First-principles data

interface of Cd₀.₁₈₇₅Mg₀.₈₁₂₅Te with magnesium telluride, coherently strained to (001)-oriented Hg₀.₆₈₇₅Cd₀.₃₁₂₅Te; HSE06 with spin–orbit coupling; band offset CBM(MgTe) − CBM(Cd₀.₁₈₇₅Mg₀.₈₁₂₅Te): 0.253 eV; band offset VBM(Cd₀.₁₈₇₅Mg₀.₈₁₂₅Te) − VBM(MgTe): 0.138 eV; computed band gap of Cd₀.₁₈₇₅Mg₀.₈₁₂₅Te: 2.537 eV; computed band gap of MgTe: 2.928 eV
interface of Zn₀.₈₁₂₅Cd₀.₁₈₇₅Se with zinc selenide, coherently strained to (001)-oriented GaAs; HSE06 with spin–orbit coupling; band offset CBM(ZnSe) − CBM(Zn₀.₈₁₂₅Cd₀.₁₈₇₅Se): 0.198 eV; band offset VBM(Zn₀.₈₁₂₅Cd₀.₁₈₇₅Se) − VBM(ZnSe): 0.054 eV; computed band gap of Zn₀.₈₁₂₅Cd₀.₁₈₇₅Se: 2.067 eV; computed band gap of ZnSe: 2.318 eV
interface of In₀.₅Ga₀.₅Sb with In₀.₃₇₅Al₀.₆₂₅Sb, coherently strained to (001)-oriented In₀.₅Ga₀.₅Sb; HSE06 with spin–orbit coupling; band offset CBM(In₀.₃₇₅Al₀.₆₂₅Sb) − CBM(In₀.₅Ga₀.₅Sb): 0.688 eV; band offset VBM(In₀.₅Ga₀.₅Sb) − VBM(In₀.₃₇₅Al₀.₆₂₅Sb): 0.266 eV; computed band gap of In₀.₅Ga₀.₅Sb: 0.241 eV; computed band gap of In₀.₃₇₅Al₀.₆₂₅Sb: 1.195 eV
interface of In₀.₀₆₂₅Al₀.₆₂₅Ga₀.₃₁₂₅As with In₀.₃₇₅Ga₀.₆₂₅As₀.₉₃₇₅Sb₀.₀₆₂₅, coherently strained to (001)-oriented In₀.₃₁₂₅Ga₀.₆₈₇₅As; HSE06 with spin–orbit coupling; band offset CBM(In₀.₃₇₅Ga₀.₆₂₅As₀.₉₃₇₅Sb₀.₀₆₂₅) − CBM(In₀.₀₆₂₅Al₀.₆₂₅Ga₀.₃₁₂₅As): -0.727 eV; band offset VBM(In₀.₀₆₂₅Al₀.₆₂₅Ga₀.₃₁₂₅As) − VBM(In₀.₃₇₅Ga₀.₆₂₅As₀.₉₃₇₅Sb₀.₀₆₂₅): -0.422 eV; computed band gap of In₀.₀₆₂₅Al₀.₆₂₅Ga₀.₃₁₂₅As: 1.797 eV; computed band gap of In₀.₃₇₅Ga₀.₆₂₅As₀.₉₃₇₅Sb₀.₀₆₂₅: 0.648 eV
Hg0.6875Cd0.3125S0.0625Se0.9375/Zn0.25Cd0.75Se0.875Te0.125 on CdSe0.6875Te0.3125(001); HSE06 with spin–orbit coupling; band offset CBM(Zn₀.₂₅Cd₀.₇₅Se₀.₈₇₅Te₀.₁₂₅) − CBM(Hg₀.₆₈₇₅Cd₀.₃₁₂₅S₀.₀₆₂₅Se₀.₉₃₇₅): 0.901 eV; band offset VBM(Hg₀.₆₈₇₅Cd₀.₃₁₂₅S₀.₀₆₂₅Se₀.₉₃₇₅) − VBM(Zn₀.₂₅Cd₀.₇₅Se₀.₈₇₅Te₀.₁₂₅): 0.174 eV; computed band gap of Hg₀.₆₈₇₅Cd₀.₃₁₂₅S₀.₀₆₂₅Se₀.₉₃₇₅: 0.159 eV; computed band gap of Zn₀.₂₅Cd₀.₇₅Se₀.₈₇₅Te₀.₁₂₅: 1.234 eV
interface of Zn₀.₉₃₇₅Cd₀.₀₆₂₅S with Zn₀.₉₃₇₅Mg₀.₀₆₂₅S₀.₃₁₂₅Se₀.₆₈₇₅, coherently strained to (001)-oriented ZnS₀.₉₃₇₅Te₀.₀₆₂₅; HSE06 with spin–orbit coupling; band offset CBM(Zn₀.₉₃₇₅Mg₀.₀₆₂₅S₀.₃₁₂₅Se₀.₆₈₇₅) − CBM(Zn₀.₉₃₇₅Cd₀.₀₆₂₅S): -0.063 eV; band offset VBM(Zn₀.₉₃₇₅Cd₀.₀₆₂₅S) − VBM(Zn₀.₉₃₇₅Mg₀.₀₆₂₅S₀.₃₁₂₅Se₀.₆₈₇₅): -0.581 eV; computed band gap of Zn₀.₉₃₇₅Cd₀.₀₆₂₅S: 3.238 eV; computed band gap of Zn₀.₉₃₇₅Mg₀.₀₆₂₅S₀.₃₁₂₅Se₀.₆₈₇₅: 2.594 eV
interface of In₀.₄₃₇₅Ga₀.₅₆₂₅P with Al₀.₈₇₅Ga₀.₁₂₅As, coherently strained to (001)-oriented GaAs; HSE06 with spin–orbit coupling; band offset CBM(Al₀.₈₇₅Ga₀.₁₂₅As) − CBM(In₀.₄₃₇₅Ga₀.₅₆₂₅P): -0.013 eV; band offset VBM(In₀.₄₃₇₅Ga₀.₅₆₂₅P) − VBM(Al₀.₈₇₅Ga₀.₁₂₅As): 0.023 eV; computed band gap of In₀.₄₃₇₅Ga₀.₅₆₂₅P: 1.955 eV; computed band gap of Al₀.₈₇₅Ga₀.₁₂₅As: 1.965 eV
interface of In₀.₈₇₅Al₀.₁₂₅P with In₀.₇₅Ga₀.₂₅P, coherently strained to (001)-oriented InP; HSE06 with spin–orbit coupling; band offset CBM(In₀.₇₅Ga₀.₂₅P) − CBM(In₀.₈₇₅Al₀.₁₂₅P): -0.123 eV; band offset VBM(In₀.₈₇₅Al₀.₁₂₅P) − VBM(In₀.₇₅Ga₀.₂₅P): -0.113 eV; computed band gap of In₀.₈₇₅Al₀.₁₂₅P: 1.573 eV; computed band gap of In₀.₇₅Ga₀.₂₅P: 1.337 eV